Computed values

Ge1 Si2 (Cm) was studied in DFT-PBE, where its average nearest-neighbor distance at the 4-coordinate Ge site equals 2.435 Å.
MgGeO2 (Pm) was studied in DFT-PBE, where its average nearest-neighbor distance at the 4-coordinate Ge site equals 2.234 Å.
Within DFT-PBEsol, Ge1 H2 Mg2 O5 (Imm2) (in the unit cell of Mg2H2SiO5) (remark: doubtful) is found to have an average nearest-neighbor distance at the 4-coordinate Ge site of 1.745 Å.
Within DFT-PBEsol, Ca2 Ge1 O4 (P21/c) is found to have an average nearest-neighbor distance at the 4-coordinate Ge site of 1.765 Å.
Hf2GeSiO8 (I-4m2) was studied in DFT-PBEsol (remark: doubtful), where its average nearest-neighbor distance at the 4-coordinate Ge site equals 1.739 Å.